Calculated properties

TlAgMnSnI₆ (R3); r2SCAN; density: 5.439 g/cm³; average nearest-neighbour interatomic distance: 3.009 Å; lattice constant a: 7.943 Å; unit-cell parameter c: 20.91 Å; average first-shell bond length around the I site: 3.125 Å
PbWF₆ (I4/m); r2SCAN; density: 5.136 g/cm³; average nearest-neighbour interatomic distance: 2.023 Å; lattice constant a: 6.078 Å; unit-cell parameter c: 8.841 Å; mean W-site bond distance (CN = 6): 1.962 Å
V₄Pd₃Pt (Fmm2); r2SCAN; density: 10.67 g/cm³; average nearest-neighbour interatomic distance: 2.658 Å; lattice constant a: 5.344 Å; unit cell dimension b: 8.726 Å; unit-cell parameter c: 9.590 Å; mean V-site bond distance (CN = 12): 2.701 Å
Co₂PtCu (P4mm); PBEsol; density: 13.09 g/cm³; average nearest-neighbour interatomic distance: 2.475 Å; lattice constant a: 2.638 Å; unit-cell parameter c: 6.865 Å; mean Pt-site bond distance (CN = 12): 2.631 Å
NaAlAs (C2/m); r2SCAN; density: 3.141 g/cm³; average nearest-neighbour interatomic distance: 2.635 Å; lattice constant a: 10.07 Å; unit cell dimension b: 3.901 Å; unit-cell parameter c: 7.662 Å; angle β between the conventional lattice vectors a and c: 118.7 deg
CsAgPtF₆ (P312); r2SCAN; density: 4.806 g/cm³; average nearest-neighbour interatomic distance: 2.124 Å; lattice constant a: 6.036 Å; unit-cell parameter c: 6.021 Å; mean Cs-site bond distance (CN = 6): 2.970 Å
In₂Sc₃Ga₂P₇ (I4mm); r2SCAN; density: 4.473 g/cm³; average nearest-neighbour interatomic distance: 2.621 Å; lattice constant a: 3.750 Å; unit-cell parameter c: 38.06 Å; mean P-site bond distance (CN = 6): 2.675 Å
Hf₂MoSiC₄ (P3m1), P3m1 order with 30% unlike pairs; r2SCAN; density: 8.031 g/cm³; average nearest-neighbour interatomic distance: 2.006 Å; lattice constant a: 3.356 Å; unit-cell parameter c: 22.43 Å
FrK2AgAu2P2 (C2/m); r2SCAN; density: 6.335 g/cm³; average nearest-neighbour interatomic distance: 2.831 Å; lattice constant a: 10.47 Å; unit cell dimension b: 6.325 Å; unit-cell parameter c: 7.609 Å; angle β between the conventional lattice vectors a and c: 115.9 deg
Cu₅InF₈ (C2/m); HSE06; density: 4.547 g/cm³; average nearest-neighbour interatomic distance: 1.936 Å; lattice constant a: 10.00 Å; unit cell dimension b: 6.672 Å; unit-cell parameter c: 7.376 Å; angle β between the conventional lattice vectors a and c: 119.9 deg
Tl₂PdO₂ (Immm); PBEsol; density: 10.88 g/cm³; average nearest-neighbour interatomic distance: 2.332 Å; lattice constant a: 3.109 Å; unit cell dimension b: 5.815 Å; unit-cell parameter c: 9.237 Å; mean Tl-site bond distance (CN = 17): 3.216 Å
Ru₄PtNi (P3m1); r2SCAN; density: 13.58 g/cm³; average nearest-neighbour interatomic distance: 2.584 Å; lattice constant a: 2.698 Å; unit-cell parameter c: 12.76 Å; mean Pt-site bond distance (CN = 12): 2.729 Å
Y₂InGaAl₃P₇ (Cm); r2SCAN; density: 3.281 g/cm³; average nearest-neighbour interatomic distance: 2.429 Å; lattice constant a: 18.11 Å; unit cell dimension b: 4.027 Å; unit-cell parameter c: 9.865 Å; angle β between the conventional lattice vectors a and c: 111.8 deg
Ge₂Si (I4/mcm); r2SCAN; density: 5.438 g/cm³; average nearest-neighbour interatomic distance: 2.624 Å; lattice constant a: 6.366 Å; unit-cell parameter c: 5.225 Å; mean Ge-site bond distance (CN = 15): 3.116 Å
Ti₂W₇ (P3̄m1); r2SCAN; density: 16.07 g/cm³; average nearest-neighbour interatomic distance: 2.697 Å; lattice constant a: 4.487 Å; unit-cell parameter c: 8.193 Å; mean Ti-site bond distance (CN = 14): 2.923 Å
Sc₂ZrCo₃ (P4/mmm); PBEsol; density: 6.622 g/cm³; average nearest-neighbour interatomic distance: 2.665 Å; lattice constant a: 3.111 Å; unit-cell parameter c: 9.272 Å; mean Sc-site bond distance (CN = 8): 2.704 Å